DFT results

According to r²SCAN on r²SCAN+rVV10 geometries, a free-standing (001) film of 3 cation layers cut from rutile (P42/mnm) TiO2 (bare, held to its symmetry) (remark: not checked against measurements; these methods wrongly put other TiO2 phases below rutile; keeps its phase only while its symmetry is held) has a relative energy with respect to the bulk rutile phase (P42/mnm) of 1941.4 meV per cation.